Q: What does PW6B95-D3(BJ)//ωB97X-D3(BJ) give for the gas-phase reaction Hf(MeCp)2(CH3)2 + HOSiH2OSiH2OH → Hf(OSiH2OSiH2OH)(MeCp)2(CH3) + CH4 (second reactant: a molecular model of a pair of neighbouring silanols; surface modeled: silica) (remark: not checked against measurements; a proton relay through the neighboring OH wasn't searched, and can be far lower)?
A: The ΔH‡ (298 K, singlet path, vs. separated reactants) is -12.8 kJ/mol.

Task: estimate the DFT (r2SCAN) result for a Zn atom (bonded to 4 O; 3.52 Å from the defect) at an O vacancy (charge 0; the missing O was bonded to 2 Ga and 2 Zn; nearest metals Ga at 1.4 Å, Ga at 1.6 Å, Zn at 2.1 Å, Zn at 2.5 Å and Zn at 3.3 Å) in amorphous indium gallium zinc oxide with an atomic ratio of In:Ga:Zn = 1:3:6 (remark: not checked against measurements; a learned potential made the glass; with the core hole its sign may differ).
Answer: initial-state contribution to the Zn 1s binding energy shift from the average over Zn atoms in the defect-free film -0.80 eV and defect-induced initial-state shift in the Zn 1s binding energy of the same atom 0.05 eV

Task: estimate the rev-vdW-DF2 result for the reaction Ir(acac)(CO)2* → Ir(acac)(CO)* + CO* on Si-terminated IrSi(011) (axes b < a < c) (acac: acetylacetonate) (remark: the saddle has no imaginary mode on a rigid slab).
Answer: r(Ir···C) of the scissile bond in the transition structure 2.07 Å, net QTAIM charge on the adsorbate in the transition state -1.02 e and zero-point energy correction to the forward activation energy -0.02 eV

Q: What does r²SCAN+rVV10 give for polar orthorhombic (Pca21) HfO2 with Si on 6.25% of the cation sites ((001) film at -2% biaxial strain, one quasi-random Hf30Si2O64 cell, uniform polarization reversal through the tetragonal structure) (remark: the tetragonal structure is distorted)?
A: The V_TS per cation is 32.16 Å^3 and the calculated band gap (at the transition state) is 4.82 eV.